| crystal | system | theory | remark | ¹⁷O C_Q [MHz] |
|---|---|---|---|---|
| amorphous InGaZnO_x (In/Ga/Zn molar ratio 3/1/1) | O atom (bonded to 3 In and 1 Zn at 1.91 to 2.46 Å), defect-free, quenched sample 6 | HSE06 on r2SCAN geometries | such values missed their lab check; a learned potential made the glass; the sign means little, as η is near 1 | 3.24 |